{"compound": "the reaction MoCp2Cl* → MoCp2* + Cl* on Mo(110)", "method": "harmonic transition-state theory on RPBE//rev-vdW-DF2", "remark": "the barrier may be far too high, as the path may not begin at the reactant's lowest pose", "log10 of the forward rate coefficient in s⁻¹ at 200 °C": 11.3, "log10 of the forward rate coefficient in s⁻¹ at 300 °C": 11.8, "log10 of the forward rate coefficient in s⁻¹ at 400 °C": 12.1, "log10 of the backward rate constant in site⁻¹ s⁻¹ at 300 °C and unit coverages": 5.3}
{"compound": "AlH(CH₃)₂Cl(a) → AlH(CH₃)Cl(a) + CH₃(a) at the Al-terminated RuAl(100) surface", "method": "harmonic transition-state theory on rev-vdW-DF2", "remark": "this method missed its lab check on barriers; a lower path, on which other bonds change too, may exist", "log10 of the forward rate coefficient in s⁻¹ at 200 °C": -0.2, "log10 of the forward rate coefficient in s⁻¹ at 300 °C": 2.4, "log10 of the forward rate coefficient in s⁻¹ at 400 °C": 4.2, "log10 of the backward rate constant in site⁻¹ s⁻¹ at 300 °C and unit coverages": 1.1}
{"compound": "the reaction CCH2CHCCCH2CHC* + O* → CCHCH2CCCHCHC* + OH* on Ir(111)", "method": "harmonic transition-state theory on optB88-vdW//rev-vdW-DF2", "remark": "the same calculation in rev-vdW-DF2 missed its lab check on barriers", "log10 of the forward rate constant in s⁻¹ at 200 °C, per site at unit coverages": 2.0, "log10 of the forward rate constant in s⁻¹ at 300 °C, per site at unit coverages": 4.0, "log10 of the forward rate constant in s⁻¹ at 400 °C, per site at unit coverages": 5.4, "log10 of the backward rate constant in site⁻¹ s⁻¹ at 300 °C and unit coverages": 3.2}
{"compound": "the reaction AlH3(N(CH3)3)* → AlH2(N(CH3)3)* + H* on Ru(0001) precovered with 13.8 Al per nm²", "system": "1.02 nm² cell", "method": "harmonic transition-state theory on rev-vdW-DF2", "remark": "this method missed its lab check on clean surfaces' barriers; an adsorbed state may be short-lived; the surface itself rearranges; no saddle, as the path falls straight to the products; may be too fast, as any rise to the separated fragments isn't counted; further bonds break past the saddle", "log10 of the forward rate coefficient in s⁻¹ at 200 °C": 13.0, "log10 of the forward rate coefficient in s⁻¹ at 300 °C": 13.1, "log10 of the forward rate coefficient in s⁻¹ at 400 °C": 13.1}
{"compound": "the reaction Ta(NH3)Cl2* → Ta(NH3)Cl* + Cl* on N-terminated ε-TaN(10-11)", "method": "harmonic transition-state theory on RPBE//rev-vdW-DF2", "log10 of the forward rate coefficient in s⁻¹ at 200 °C": 10.8, "log10 of the forward rate coefficient in s⁻¹ at 300 °C": 11.3, "log10 of the forward rate coefficient in s⁻¹ at 400 °C": 11.6, "log10 of the backward rate constant in site⁻¹ s⁻¹ at 300 °C and unit coverages": 7.1}
{"compound": "surface decomposition of NH₂* to NH* + H* on the Al termination of Al₃Ta(110)", "method": "harmonic transition-state theory on r²SCAN+rVV10//rev-vdW-DF2", "remark": "the same calculation in rev-vdW-DF2 missed its lab check on barriers", "log10 of the forward rate coefficient in s⁻¹ at 200 °C": -1.4, "log10 of the forward rate coefficient in s⁻¹ at 300 °C": 1.1, "log10 of the forward rate coefficient in s⁻¹ at 400 °C": 2.9, "log10 of the backward rate constant in site⁻¹ s⁻¹ at 300 °C and unit coverages": 3.5}
{"compound": "reaction Rh(acac)(cod)* → Rh(cyclo[CH2CH2CHCHCH2CHCHCH])(acac)* + H* on Rh(111)", "system": "acac: acetylacetonate, cod: 1,5-cyclooctadiene", "method": "harmonic transition-state theory on rev-vdW-DF2", "remark": "this method missed its lab check on barriers", "log10 of the forward rate coefficient in s⁻¹ at 200 °C": 6.5, "log10 of the forward rate coefficient in s⁻¹ at 300 °C": 7.6, "log10 of the forward rate coefficient in s⁻¹ at 400 °C": 8.3, "log10 of the backward rate constant in site⁻¹ s⁻¹ at 300 °C and unit coverages": 3.6, "log10 of the reactive sticking coefficient at 300 °C": 0.0}
{"compound": "surface reaction Al(iPr-amd)(C₂H₅)₂(ads) → Al(C₂H₅)₂(ads) + iPr-amd(ads) on NiAl(110) (Al/Ni termination)", "system": "iPr-amd: N,N'-diisopropylacetamidinate", "method": "harmonic transition-state theory on optB88-vdW//rev-vdW-DF2", "remark": "the same calculation in rev-vdW-DF2 missed its lab check on barriers; a much lower path may exist; DFT didn't follow the whole path", "log10 of the forward rate coefficient in s⁻¹ at 200 °C": -2.8, "log10 of the forward rate coefficient in s⁻¹ at 300 °C": -0.6, "log10 of the forward rate coefficient in s⁻¹ at 400 °C": 1.0, "log10 of the backward rate constant in site⁻¹ s⁻¹ at 300 °C and unit coverages": -1.6, "log10 of the reactive sticking coefficient at 300 °C": -9.7}